Calculations on a neutral Al monovacancy in monoclinic AlSbSe₄ (#12) (supercell of 36 atoms) with optB88-vdW yield a density of electronic states g(E) within roughly 0.4 eV on either side of the Fermi level of 0.360 states/eV per atom. With DFT (PBEsol), we obtain for an In substitutional on Ge in rhombohedral CGeSi₁₂ (#160) (substitution level 1/4) a density of electronic states g(E) within roughly 0.4 eV on either side of the Fermi level of 0.099 states/eV per atom. With DFT (r2SCAN), we obtain for tetragonal Al₄Ga₃Sr (#123) a density of electronic states g(E) within roughly 0.4 eV on either side of the Fermi level of 0.242 states/eV per atom. With DFT (r2SCAN), we obtain for a neutral interstitial H atom in monoclinic AgInSr₆ (#12) (supercell of 32 atoms) a density of electronic states g(E) within roughly 0.4 eV on either side of the Fermi level of 0.891 states/eV per atom. With hybrid DFT (HSE06), we obtain for a neutral Cu monovacancy in orthorhombic Al₄CuRuW₂ (#25) (supercell of 32 atoms) a density of electronic states g(E) within roughly 0.4 eV on either side of the Fermi level of 0.375 states/eV per atom. With DFT (PBEsol), we obtain for neutral antisite Ga on the Ti sublattice (14-fold site) in tetragonal Ga₂NTi₆ (#123) (supercell of 36 atoms) a density of electronic states g(E) within roughly 0.4 eV on either side of the Fermi level of 1.022 states/eV per atom. Calculations on a Cu substitutional on Au in orthorhombic Ag₂Au (#70) (substitution level 1/8) with DFT (PBEsol) yield a density of electronic states g(E) within roughly 0.4 eV on either side of the Fermi level of 0.290 states/eV per atom. With DFT (r2SCAN), we obtain for Gd substituting for Nb in cubic perovskite BaNbO3 (Pm-3m) (1 in 7) a density of electronic states g(E) within roughly 0.4 eV on either side of the Fermi level of 0.225 states/eV per atom, a DOS spin polarization near EF of -0.09 %, a total magnetization of the cell of 6.96 μB and a maximum local spin moment of 6.884 μB. With hybrid DFT (HSE06), we obtain for orthorhombic Au₅Mo (#38) a density of electronic states g(E) within roughly 0.4 eV on either side of the Fermi level of 0.377 states/eV per atom, a DOS spin polarization near EF of -4.33 % and a maximum local spin moment of 1.620 μB. With r2SCAN+SOC, we obtain for Y2Sc4AsS5 (P1) a density of electronic states g(E) within roughly 0.4 eV on either side of the Fermi level of 0.475 states/eV per atom and an enthalpy of mixing ΔH_mix from the C2/m end members Sc₆AsS₅ and Y₆AsS₅ of 21.16 meV/atom. Calculations on ScAuZn (P-62m) with DFT (r2SCAN) yield a density of electronic states g(E) within roughly 0.4 eV on either side of the Fermi level of 0.616 states/eV per atom. With LAK, we obtain for a neutral Ru monovacancy (site 1 of 2) in cubic Al₁₆Ru₇Ti₆ (#225) (supercell of 29 atoms) a density of electronic states g(E) within roughly 0.4 eV on either side of the Fermi level of 0.698 states/eV per atom.